Computed values

r2SCAN gives Ga2Ca3 in Immm a width of the hyperbolic region of 0.19 eV and a mean ε2 over 800–2500 nm (interband only, no Drude term) of 22.
r2SCAN predicts that GaPd6La2B in Pmmn has a width of the hyperbolic region of 0.00 eV and a mean ε2 over 800–2500 nm (interband only, no Drude term) of 36.
r2SCAN gives Ta3TiMg3N8 in R-3m a width of the hyperbolic region of 0.00 eV and a mean ε2 over 800–2500 nm (interband only, no Drude term) of 1.4.
r2SCAN+rVV10 gives HgY5Se4 in I4/m a width of the hyperbolic region of 0.00 eV and a mean ε2 over 800–2500 nm (interband only, no Drude term) of 24.
r2SCAN predicts that RhHf3 in P4/mmm has a width of the hyperbolic region of 0.00 eV and a mean ε2 over 800–2500 nm (interband only, no Drude term) of 42.
r2SCAN gives PtAu15 in P-6m2 a width of the hyperbolic region of 0.00 eV and a mean ε2 over 800–2500 nm (interband only, no Drude term) of 14.
r2SCAN predicts that Ni5Zn6 in Immm has a width of the hyperbolic region of 0.00 eV and a mean ε2 over 800–2500 nm (interband only, no Drude term) of 37.
r2SCAN predicts that PdNiMg2 in P4/mmm has a width of the hyperbolic region of 0.00 eV and a mean ε2 over 800–2500 nm (interband only, no Drude term) of 27.
r2SCAN gives Ba2Pt3CuSn4 in P-4m2 a width of the hyperbolic region of 0.00 eV and a mean ε2 over 800–2500 nm (interband only, no Drude term) of 32.
r2SCAN gives IrNi2Sr in R-3m a width of the hyperbolic region of 0.00 eV and a mean ε2 over 800–2500 nm (interband only, no Drude term) of 28.
r2SCAN predicts that Ga2In7 in P-31m has a width of the hyperbolic region of 0.00 eV and a mean ε2 over 800–2500 nm (interband only, no Drude term) of 32.
r2SCAN gives PdNi3Mg4 in R-3m a width of the hyperbolic region of 0.00 eV and a mean ε2 over 800–2500 nm (interband only, no Drude term) of 24.
r2SCAN predicts that Bi3Au8Ba in P3m1 has a width of the hyperbolic region of 0.00 eV and a mean ε2 over 800–2500 nm (interband only, no Drude term) of 50.
r2SCAN predicts that In2AuHf3 in P4/mmm has a width of the hyperbolic region of 0.00 eV and a mean ε2 over 800–2500 nm (interband only, no Drude term) of 39.
r2SCAN predicts that Ga4PdRh2Ca in R-3m has a width of the hyperbolic region of 0.00 eV and a mean ε2 over 800–2500 nm (interband only, no Drude term) of 33.
r2SCAN gives Al5Cu4La2 in Fmmm a width of the hyperbolic region of 0.00 eV and a mean ε2 over 800–2500 nm (interband only, no Drude term) of 35.
r2SCAN gives ZnRhNi in P-3m1 a width of the hyperbolic region of 0.00 eV and a mean ε2 over 800–2500 nm (interband only, no Drude term) of 49.
r2SCAN predicts that Cd4Ca in Immm has a width of the hyperbolic region of 0.00 eV and a mean ε2 over 800–2500 nm (interband only, no Drude term) of 31.
r2SCAN gives PdNi3Sr2Ge4 in P-4m2 a width of the hyperbolic region of 0.00 eV and a mean ε2 over 800–2500 nm (interband only, no Drude term) of 40.
r2SCAN gives Ga2Ir7Sr3 in R-3m a width of the hyperbolic region of 0.00 eV and a mean ε2 over 800–2500 nm (interband only, no Drude term) of 57.
r2SCAN gives VCu2Zn3 in P4/mmm a width of the hyperbolic region of 0.00 eV and a mean ε2 over 800–2500 nm (interband only, no Drude term) of 37.
r2SCAN gives Sn3MoNb12 in Pmmm a width of the hyperbolic region of 0.00 eV and a mean ε2 over 800–2500 nm (interband only, no Drude term) of 65.
r2SCAN gives Ga2Zn6Cu in Immm a width of the hyperbolic region of 0.00 eV and a mean ε2 over 800–2500 nm (interband only, no Drude term) of 37.
r2SCAN gives Sn3Ni7 in C2/m a width of the hyperbolic region of 0.00 eV and a mean ε2 over 800–2500 nm (interband only, no Drude term) of 45.